Computed values

CaTiSeO6 (P-31c)
functional: r²SCAN
main component V_zz of the EFG tensor at Ca: -1.37 ×10²¹ V/m²
EFG asymmetry parameter η at the Ca site: 0.00
size of the Ca NMR quadrupolar coupling C_Q: 1.35 MHz
highest-frequency Ca NQR line: 0.290 MHz
main component V_zz of the EFG tensor at Ti: 3.25 ×10²¹ V/m²
EFG asymmetry parameter η at the Ti site: 0.00

RuScYSi2 (I-4m2)
functional: r²SCAN
nearest-neighbour Si–Si distance: 2.35 Å
Ru–Si nearest-neighbor distance: 2.59 Å
Sc–Si nearest-neighbor distance: 2.59 Å
Y–Si nearest-neighbor distance: 3.06 Å

SrSe4Br6 (P-1)
functional: r2SCAN+rVV10
m_h* (21° from b): 1.5 m0
hole effective mass m_h* at 22° from the (100) normal: 2.3 m0
hole mass 19° off [1−11]: 3.8 m0

Cu9O20P4H2 (P-1)
functional: r2SCAN shifted to the HSE06 gap
long-wavelength refractive index: 1.87
optical dielectric constant: 3.51
index of refraction at 589 nm: 1.93
Δn(λ → ∞): 0.132
birefringence Δn at 589 nm: 0.160
Abbe number (ν_d): 19

Fe4SrBaO8 (Imm2)
functional: r2SCAN+U
ΔE to next VB (same spin): 0.01 eV

IrFe8Zr3 (R3m), 193Ir Mössbauer effect
functional: r²SCAN
Ir Mössbauer isomer shift with respect to iridium metal: 0.34 mm/s

C3H6NO5PZn (P2_1/c)
functional: HSE
calculated energy band gap: 6.58 eV

Co9WTa2 (P4/mmm)
functional: r²SCAN
site-resolved magnetic moment (Ta): -0.25 μB
site-resolved magnetic moment (W): -0.27 μB